First-principles data

rev-vdW-DF2 run on otherwise H-covered Si(110), band of the bend of SiH bonded to three Si (mixed with the bend of H bonded to Ge and Si; 2 modes per cell) at the reacting site after the step GeH3* → GeH* + H2(g) (at two bonded surface atoms (Si-GeH3 and Si-H)), 1.3 nm² cell (remark: not checked against measurements; the product may have lower forms) finished: infrared intensity per cell for polarization perpendicular to the surface = 1.1 km/mol
r2SCAN-D4//ωB97X-D3(BJ) run on dissociative electron ionisation of an isolated GeF4(NH3) molecule giving neutral GeF3(NH3), F⁺ and 2 outgoing electrons (remark: not checked against measurements) finished: thermochemical threshold at 0 K = 22.78 eV
HSE06 run on α-quartz SiO2, complex formed by an Al substitutional on Si and an O-site vacancy, charge 0, spin 1/2, about C1 symmetry, nucleus: O with 1 Si at 1.60 Å and 1 Al at 1.68 Å, 3.35 Å from the atom with the most spin (remark: this charge is never the stable one) finished: isotropic hyperfine parameter a for ¹⁷O = -22.7 MHz, ¹⁷O dipolar hyperfine coupling T (A∥ = a_iso + 2T) = -4.94 MHz, ¹⁷O C_Q = -3.74 MHz, quadrupole asymmetry parameter = 0.06, integrated spin magnetization in the atom's Voronoi volume = 0.033 electrons, atomic s spin population ρ_s (PAW sphere) = 0.003 electrons
r2SCAN+rVV10 run on isolated Co atom on free-standing monolayer h-BN with a tetravacancy (one N and its 3 neighbours removed) whose 6 rim sites are occupied by O, at its landing site (remark: this method missed its lab check) finished: perpendicular distance from the mid-plane of the sheet = 1.64 Å
ωB97X-D3(BJ) run on gaseous IrMe(CO)⁺, doublet, cation of: carbonyl(methyl)iridium finished: shortest centre–ligand Ir–C bond distance = 1.833 Å, maximum Ir–C distance (central atom to ligand) = 2.010 Å, C–Ir–C interatomic angle = 95 deg
r2SCAN-D4//ωB97X-D3(BJ) run on gas-phase dissociative ionization e⁻ + SiH2(NEtMe) → SiH2 + NEtMe⁺ (rearranged) + 2 e⁻ (remark: not checked against measurements) finished: thermochemical threshold at 0 K = 8.43 eV
r2SCAN+rVV10 run on monoclinic (P21/c) HfO2 with Pr on 6.25% of the cation sites and compensating vacancies on 1.56% of the O sites, stress-free, one quasi-random Hf30Pr2O63 cell (remark: not checked against measurements) finished: ⟨ε_∞⟩ = 4.57
r²SCAN run on Mo (space group Im-3m), free-standing 1.42 nm thick (100) film, 9 atomic layers, 300 K, current along [001] (remark: not checked against measurements) finished: conductance per unit width in the ballistic limit = 17.9 G₀/nm, area-normalized ballistic conductance = 0.980 ×10¹⁵ S/m², ballistic conductance per unit area relative to bulk = 0.796, σ/σ_bulk (same constant τ) = 0.440
RPBE//r2SCAN+rVV10 run on Cl-covered Si(001)-2×1, reaction GeCl2(g) + Cl* → GeCl3* (insertion in a surface bond) at a surface Ge atom next to Ge, 2.36 nm² cell (remark: not checked against measurements) finished: adsorption energy before reaction (negative if bound) = 0.11 eV, reaction energy ΔE, separated reactants → product = 0.68 eV
HSE06+rVV10 on r2SCAN+rVV10 geometries run on one antimony atom on an unsupported hexagonal BN monolayer with a 21.8° tilt boundary of five- and seven-membered rings, with N-N bonds, adsorbed state reached from the upper face, periodic substrate layer of 96 atoms (remark: the cell has a second, opposite boundary) finished: highest occupied level relative to vacuum on the atom side = -5.45 eV, lowest unoccupied eigenvalue aligned to the electrostatic vacuum potential on the atom's side = -3.15 eV
scalar-relativistic LDA run on isolated V⁰–Hf⁰ atom pair, lowest electronic state found, head-on collision, vs. center-of-mass energy (remark: not checked against measurements; lacks spin-orbit coupling, which matters here) finished: r_min(E = 1 eV) = 1.578 Å, r_min(E = 3 eV) = 1.530 Å, r_min(E = 10 eV) = 1.416 Å, r_min(E = 30 eV) = 1.254 Å, r_min(E = 100 eV) = 1.034 Å
ωB97M-V//r2SCAN+rVV10 run on InCp adsorbed on bare β-Ga2O3(010), 0.73 intact molecules per nm² (remark: not checked against measurements; partly dissociated, with a bond stretched by over 18%; the surface is metastable, as it has a lower form) finished: energy of adsorption, negative when adsorption is favorable = -2.32 eV
r2SCAN+rVV10 run on tetragonal (P42/nmc) Hf0.5Zr0.5O2 with Zn on 9.38% of the cation sites and compensating vacancies on 4.69% of the O sites, stress-free, one quasi-random Zr15Hf14Zn3O61 cell (remark: this method missed its lab check; the tetragonal cell is distorted, and is tetragonal only on average) finished: total energy relative to the ferroelectric orthorhombic phase (Pca21) = -37.4 meV per formula unit
r2SCAN on r2SCAN+rVV10 geometries run on isolated HfO2(100) slab of 5 cation layers cleaved from the bulk polar orthorhombic Pmn21 phase, Miller indices referred to a 3.4 × 5.1 × 3.8 Å cell, clean surface (remark: not checked against measurements) finished: specific surface energy (mean of both faces) = 2.02 J/m2, energy above the bulk monoclinic (P21/c) polymorph = 1106.5 meV per cation, total energy of the corresponding bulk phase relative to the bulk m-phase (P21/c) = 125.0 meV per cation, magnitude of the vacuum-level offset between the two faces = 0.00 eV
TASK run on interstitial H near the interface of pseudomorphic Si0.75Ge0.25 on Si(001), 4.1 Å from interface 1 toward the Si0.75Ge0.25 bulk, bonded to 1 Ge and 1 Si when q = +1, to 1 Si when q = -1 (remark: one site in one model; a metastable level in HSE06; the same calculation in HSE06 missed its lab check) finished: E_t − E_v (+1/0), Si0.75Ge0.25 = 0.50 eV, E_t − E_v (0/-1), Si0.75Ge0.25 = 0.16 eV
DD-RSH-CAM + a hydrogenic model with r2SCAN's band mass run on alpha-GeTe (space group R3m), B substitutional on Te (remark: spin-orbit coupling matters here, and is left out; this method missed its lab check) finished: (0/1-) acceptor level above the valence band = 0.00 eV, (0/1-) acceptor level below the conduction band = 0.55 eV, (1-/2-) double acceptor level above the valence band = 0.00 eV, (1-/2-) double acceptor level below the conduction band = 0.55 eV, (2-/3-) triple acceptor level above the valence band = 0.00 eV, (2-/3-) triple acceptor level below the conduction band = 0.55 eV